Calculated properties

Within RPBE, Ag4BrCl3 in Pm-3m (remark: doubtful: it includes the strain energy of another functional's geometry) is found to have a mixing energy relative to AgBr and AgCl in the Fm-3m structure of 2.287 meV/atom.
Within DFT (LDA), Ag4Br3Cl in Pm-3m (remark: doubtful: it includes the strain energy of another functional's geometry) is found to have a mixing energy relative to AgBr and AgCl in the Fm-3m structure of 6.392 meV/atom.